DFT results

ordered Ba2SrAl0.5Ga0.5O in I4/mmm | HSE | density of states within about 0.4 eV of the Fermi level 0.505 states/eV per atom | shear modulus (Hill average) 22.33 GPa | Young's modulus (Hill average) 55.28 GPa | highest zone-centre vibration of the computed cell 357.0 cm⁻¹ | Poisson's ratio (Hill average) 0.238 | longitudinal speed of sound in a polycrystal 3.761 km/s
LaTi2Rh2 in I4/mmm | HSE | density of states within about 0.4 eV of the Fermi level 0.742 states/eV per atom
Ti3W3Al2C4 in P3m1, Mo on the Ti site (site 3 of 3), doped with 11.1% molybdenum | GGA-PBEsol | density of states within about 0.4 eV of the Fermi level 0.445 states/eV per atom
ordered YTe0.5Se0.5 in P4mm, neutral Se on the Te site, 32-atom supercell | GGA-PBEsol | density of states within about 0.4 eV of the Fermi level 0.517 states/eV per atom
HfZrTaSe6 in P3m1, P on the Se site (site 2 of 6), 1 in every 24 substituted | r2SCAN+D3(BJ) | density of states within about 0.4 eV of the Fermi level 0.293 states/eV per atom
Ti3N in P6322 | HSE (remark: doubtful: the average over energy may be far from the value at the Fermi level itself, and can even change the other way) | density of states within about 0.4 eV of the Fermi level 0.334 states/eV per atom
Suzuki-type Li6FeCl8, Br on the Cl site (6-fold site), doped with 12.5% bromine | r²SCAN (remark: doubtful: the average over energy may be far from the value at the Fermi level itself, and can even change the other way) | density of states within about 0.4 eV of the Fermi level 0.280 states/eV per atom
ordered Si0.5Ge0.3125Sn0.1875 in Cm, Ga on the Si site (site 7 of 8), 1 in every 16 substituted | HSE | density of states within about 0.4 eV of the Fermi level 0.069 states/eV per atom